{"compound": "S substituting for Al at the coincidence interface of Al-terminated θ-CuAl2(001) with Ti(0001)", "system": "one solute atom per 1.08 nm², matched at 3:15 surface cells, rotated by 15°, Ti strained by 0.1% and -3.6%", "method": "DFT-r2SCAN", "remark": "not checked against measurements; an idealized interface, with no sites tried inside the Ti; the partner has distorted; a lower, rearranged form isn't counted; the host has moments that may be an artifact; the interface was relaxed in a higher electronic state; the conductor would break within itself first", "EFS^seg, bulk CuAl2 substitutional site to CuAl2 fracture surface (negative if bound) [eV]": -2.02}
{"compound": "Cl substituting for Cu at the coincidence interface of Al-terminated θ-CuAl2(001) with TiN(001)", "system": "1 solute per 0.72 nm², 1:4 surface unit cell match, twist angle 0°, TiN strain 0.3% and 0.3%", "method": "DFT-r2SCAN", "remark": "not checked against measurements; an idealized interface, with no sites tried inside the TiN", "EFS^seg, bulk CuAl2 substitutional site to CuAl2 fracture surface (negative if bound) [eV]": -3.15}